First-principles data

formula	symmetry	system	method	remark	result
free pair of neutral hydrogen and iodine atoms	-	lowest electronic state found, classical scattering by the repulsive part of the potential, by centre-of-mass energy	scalar-relativistic Hartree-Fock	not checked against measurements	MTCS at 100 eV 1.24 Å²; MTCS at 300 eV 0.572 Å²; MTCS at 1000 eV 0.211 Å²; MTCS at 3000 eV 0.0682 Å²
bare NiSi(010), in the setting Pnma, whose b is the shortest axis	-	Si atom (in SiH2; bonded to 2 H, and to 2 Ni of the surface; one of 2 alike) of reacted Si2H6 (split into H4Si2 (on Ni) and 2 × H (on Si)), coverage 0.89 per nm²	PBEsol ΔSCF on r2SCAN+rVV10 geometries	not checked against measurements; the thin slab distorts; the surface is metastable, as it has a lower form; other products may be lower	EB(Si 2p3/2) + Φ(adsorbate-free surface) − EB(Si 2p3/2, Si bonded to 3 H and Si in Si₂H₆ gas) -2.59 eV
TiO₂ in the rutile structure with Ti partially replaced by Al and V (1 and 1, respectively, in 16 formula units)	-	lowest arrangement found, stress-free, space group Cm	r2SCAN+rVV10	not checked against measurements	average distance from Ti to its bonded neighbors 1.945 angstrom; minimum Ti bond distance d_min 1.844 angstrom; effective coordination number (ECoN) of Ti 5.8; maximum deviation of titanium from its ideal crystallographic position 0.16 angstrom; average distance from V to its bonded neighbors 1.820 angstrom; minimum V bond distance d_min 1.731 angstrom
gaseous AlEt3	-	name: triethylaluminium	r2SCAN-D4//ωB97X-D3(BJ)	-	IE_ad 7.92 eV
CH₂CHCHCH/Mo(110)	-	-	r2SCAN+rVV10//rev-vdW-DF2	the same calculation in rev-vdW-DF2 missed its lab check	energy of formation from CH₄(g) and H₂(g) 2.41 eV
the gas-phase ion-pair formation e⁻ + SbHMe2 → SbMe2⁺ + H⁻ + e⁻	-	-	B2GP-PLYP-D3(BJ)//ωB97X-D3(BJ)	not checked against measurements	thermodynamic threshold energy at 0 K 9.69 eV
pentatitanium trisilicide (Ti₅Si₃)	P6₃/mcm, no. 193	missing Ti atom (v_Ti), the 6g Ti site	PBEsol + defect scattering theory	not checked against measurements; only the initial slope, as a whole at.% may add far less	direction-averaged residual resistivity per atomic percent in the dilute limit 62.0 μΩ cm per at.%
gas-phase reaction CH2CHNH2 → CH2CNH + H2	-	-	rev-vdW-DF2//PBE0-D3(BJ)	not checked against measurements	enthalpy of reaction at 298 K 113.6 kJ/mol
amorphous In-Ga-Zn oxide (In:Ga:Zn = 3:2:1)	-	Ga atom (bonded to 5 O; 3.97 Å from the defect) at an O vacancy holding two H (charge 0; as two H on metals; the missing O was bonded to 2 In and 1 Zn; nearest metals In at 2.0 Å, Zn at 2.3 Å, In at 2.4 Å, Ga at 2.8 Å and Ga at 3.4 Å)	LAK on r2SCAN geometries	such values missed their lab check; a learned potential made the glass	⁷¹Ga quadrupole coupling constant (C_Q) 12.0 MHz
amorphous Sc2O3	-	reaction Sc-O + H2O → Sc-OH + H-O of one molecule with one Sc-O bond, at one 2.02 Å bond picked for a low transition state, with the attacked Sc bonded to 6 O, and the leaving O to 3 Sc at angles of 98° and 123° to the bond	r2SCAN on r2SCAN+rVV10 geometries	the same calculation in r2SCAN+rVV10 missed its lab check on reaction energies; a learned potential made the glass; other bonds change too; the search is unsure in glasses with a metal; the attacked bond doesn't fully break	energy change on reaction, starting from the free gas and the gas-free glass (negative when favoured) -0.50 eV
non-crystalline In–Ga–Zn oxide with [In]:[Ga]:[Zn] = 1:1:4	-	Zn atom (bonded to 5 O at 1.91 to 2.19 Å), defect-free, quenched sample 3	LAK on r2SCAN geometries	such values missed their lab check; a learned potential made the glass	⁶⁷Zn quadrupolar coupling constant C_Q -16.1 MHz
gaseous TiCl3(NEt2)	-	name: trichloro(diethylamido)titanium	binary-encounter-Bethe (BEB) theory on Hartree-Fock orbitals with an ωB97M-V threshold	not checked against measurements; Hartree-Fock's electronic state may differ from DFT's	kiz (Maxwellian, Te = 2 eV) 3.6e-16 m³/s; kiz (Maxwellian, Te = 3 eV) 3.5e-15 m³/s; kiz (Maxwellian, Te = 5 eV) 2.6e-14 m³/s; kiz (Maxwellian, Te = 10 eV) 1.5e-13 m³/s